DFT results

crystal & space group & case & functional & result \\
\hline
Ba2NiTeO6 & R-3m & (11-20) surface & r²SCAN+U & E_surf 0.9 J/m2 \\
ordered Hf0.75Ti0.25O2 & No. 2 & - & DFT-r2SCAN & net magnetization 0.0 μB/atom \\
CdGe2Se & No. 31 & start: r²SCAN, carriers: electrons & G0W0@r²SCAN & smallest principal electron effective mass (G₀W₀) 0.05 m_0; me* (G0W0, heaviest direction) 0.07 m_0; assured m*_DOS,e (G₀W₀) 0.06 m_0; electron complexity factor (G0W0) 0.9; assured Nv*K* for electrons from one-shot GW 0.9 \\
Ni2CoSb3 & No. 167 & - & DFT (LDA) & V/N 16 Å³/atom \\